| crystal | space group | system | method | remark | result |
|---|---|---|---|---|---|
| phi-AgIn2 | #140 | - | PBEsol | doubtful | density of states within about 0.4 eV of the Fermi level 0.356 states/eV per atom |
| rhombohedral Y3Pd2Al7 | #166 | substitutional In on the Pd site (InPd), 1 in every 8 substituted | r²SCAN+SOC | - | density of states within about 0.4 eV of the Fermi level 0.423 states/eV per atom |
| trigonal Ta3MoSi2C6 | #156 | substitutional N on the C site (NC) (site 5 of 6), 1 in every 24 substituted | HSE06 | doubtful: the cell isn't fully relaxed | density of states within about 0.4 eV of the Fermi level 0.307 states/eV per atom |
| MnFe2Ni2 | R-3m | - | r²SCAN | - | density of states within about 0.4 eV of the Fermi level 0.744 states/eV per atom; spin polarisation near the Fermi level -60.21 %; largest spin moment on one atom 3.640 μB |
| triclinic TaSn2S4Se2 | #1 | neutral Sn vacancy defect (VSn) (next to 3 S and 3 Se), periodic cell with 36 atoms | rVV10 | - | density of states within about 0.4 eV of the Fermi level 0.228 states/eV per atom |
| tetragonal PtPd9Sn2 | #123 | substitutional In on the Sn site (InSn), 1 in every 4 substituted | r²SCAN | - | density of states within about 0.4 eV of the Fermi level 0.876 states/eV per atom |
| tetragonal Mg5Zn4Al4 | #87 | - | PBEsol+D3(BJ) | - | density of states within about 0.4 eV of the Fermi level 0.375 states/eV per atom |
| rhombohedral Ge2BiGaTe5 | #160 | neutral Ge-on-Bi antisite defect (GeBi), periodic cell with 36 atoms | vdW-DF-cx | doubtful | density of states within about 0.4 eV of the Fermi level 0.342 states/eV per atom |
| Zr2MoN3 | C2/m | - | r²SCAN | - | density of states within about 0.4 eV of the Fermi level 0.304 states/eV per atom |
| triclinic Ta3Ti2VC6 | #2 | substitutional Hf on the Ta site (Hf_Ta) (site 2 of 2), 1 in every 6 substituted | HSEsol | - | density of states within about 0.4 eV of the Fermi level 0.257 states/eV per atom |
| rhombohedral Hf3Ti4N7 | #160 | substitutional O on the N site (ON) (site 1 of 7), 4.76% O-doped | r²SCAN | - | density of states within about 0.4 eV of the Fermi level 0.381 states/eV per atom |
| V6PtAl | Pm-3 | neutral Al-on-Pt antisite, 32-atom cell | PBEsol | - | density of states within about 0.4 eV of the Fermi level 1.162 states/eV per atom |